Simulation summary

1. Hf1 Si2 (space group Cmcm), paired Hf and Si vacancies: r²SCAN (remark: not checked against measurements; a lower path may exist) migration volume along c 0.8 Å^3, harmonic TST attempt frequency (Vineyard) for hops along c 41 THz, modulus of the saddle-point imaginary phonon frequency for c-axis migration 2.5 THz
2. amorphous SiO2 with 4.1 OH per nm², carrying the product of O-H* + RuCp2 → O-Ru(C5H5)* + CpH, reaction Ru(C5H5)* + H2 → RuH* + CpH, 1.45 nm² cell: r2SCAN+rVV10 (remark: not checked against measurements; a lower path may exist; a structure isn't fully relaxed; one patch of a glass that a learned potential made; the precursor's own reaction is doubtful; the slab has a lower form) E_TS − E_IS, with the adsorbed state as initial state (IS) 1.33 eV, transition-state energy relative to the separated reactants 0.94 eV
3. the aqueous equilibrium [TiCl3(H2O)3]⁺ + Cl⁻ ⇌ [TiCl4(H2O)2] + H2O: PBE0-D3(BJ)/SMD//B3LYP-D4 with 12 explicit outer waters (remark: the same calculation in ωB97M-V/SMD missed its lab check; the method's mean absolute error on like measurements is 2.2 log units) binding constant expressed as log10 K at 25 °C -1.1
4. zincblende Al0.67Sc0.33N with 8.33% B cation substitution, unstressed, disorder represented by a single Al28Sc16B4N48 quasirandom cell: r2SCAN+rVV10 average Bader charge per Al atom 2.48 e, average Bader charge per Sc atom 1.86 e, average Bader charge per B atom 2.22 e, average Bader charge per N atom -2.25 e